Simulation summary

| compound | symmetry | system | theory | remark | surface energy σ [J/m²] |
|---|---|---|---|---|---|
| Y2BiTe | R-3m | (11-20) surface, 10.9 Å film | AM05 | doubtful: it includes the strain energy of another functional's geometry | 0.9 |
| ScZr8 | P6/mmm | (10-10) surface, 7.4 Å film | LDA | doubtful: it includes the strain energy of another functional's geometry | 2.2 |
| BaPt$_4$B$_4$ | I4/m, no. 87 | (001)-oriented surface, film thickness 3.5 Å | HISS | doubtful: it includes the strain energy of another functional's geometry | 1.1 |
| Y$_5$Sn$_3$ | I4/mcm, no. 140 | (100)-oriented surface, film thickness 11.9 Å | r²SCAN | - | 1.1 |
| half-Heusler ScPtSn | - | (110)-oriented surface, film thickness 6.7 Å | BEEF-vdW | - | 1.2 |
| Sc$_2$O | P$\bar{3}$m1, no. 164 | (11$\bar{2}$0)-oriented surface, film thickness 6.4 Å | PBEsol | - | 1.4 |
| GdPdTl | P$\bar{6}$2m, no. 189 | (10$\bar{1}$0)-oriented surface, film thickness 20.0 Å | PBEsol | - | 1.3 |
| TaCo6Ge6 | P6/mmm | (10-11) surface, 11.2 Å film | HSE06 | doubtful: it includes the strain energy of another functional's geometry | 1.9 |
| CrAl$_4$ | I4/m, no. 87 | (110)-oriented surface, film thickness 9.1 Å | SevenNet-l3i5 (machine-learned potential) | - | 1.2 |
| NiCu$_2$Al$_2$ | Cm, no. 8 | (010)-oriented surface, film thickness 3.5 Å | r²SCAN | - | 1.8 |
| CaAg$_4$P$_2$ | P4$_2$/mnm, no. 136 | (001)-oriented surface, film thickness 10.2 Å | r²SCAN | - | 0.8 |
| scheelite scandium vanadate | - | (001)-oriented surface, film thickness 13.2 Å | r²SCAN | - | 0.7 |
| Ca$_2$LaCu | P4mm, no. 99 | (110)-oriented surface, film thickness 10.2 Å | LDA | doubtful: it includes the strain energy of another functional's geometry | 0.7 |
| ErNi2Ge2(100) surface | No. 139 | 4.0 Å film | PET-OMat-S (machine-learned potential) | - | 1.2 |
| Hf$_2$Ga$_2$Al | Fdd2, no. 43 | (100)-oriented surface, film thickness 7.0 Å | r²SCAN | - | 1.8 |
| SrBeAsH | P3m1 | (11-20) surface, 7.9 Å film | LDA | doubtful: it includes the strain energy of another functional's geometry | 1.0 |
| Sr$_2$CdO$_3$ | Immm, no. 71 | (100)-oriented surface, film thickness 10.6 Å | r²SCAN | - | 1.3 |
| In$_4$Bi | C2/m, no. 12 | (010)-oriented surface, film thickness 9.4 Å | WC | doubtful: it includes the strain energy of another functional's geometry | 0.4 |
| Y$_3$Ir | Pnma, no. 62 | (010)-oriented surface, film thickness 4.6 Å | PET-OMat-S (machine-learned potential) | - | 0.8 |
| TiNb$_{10}$ | C2/m, no. 12 | (001)-oriented surface, film thickness 6.2 Å | HSE06 | doubtful: it includes the strain energy of another functional's geometry | 2.6 |
| Ge$_3$Si$_2$C | P3m1, no. 156 | (11$\bar{2}$0)-oriented surface, film thickness 3.7 Å | HSE06 | doubtful: it includes the strain energy of another functional's geometry | 0.7 |
| ZrCoSi | Pnma, no. 62 | (010)-oriented surface, film thickness 3.8 Å | LDA | doubtful: it includes the strain energy of another functional's geometry | 2.7 |
| strontium hydride fluoride | P4/nmm, no. 129 | (101)-oriented surface, film thickness 13.3 Å | MS0 | - | 0.4 |
| NiBiSe | P2$_1$3, no. 198 | (001)-oriented surface, film thickness 6.1 Å | r²SCAN | - | 0.5 |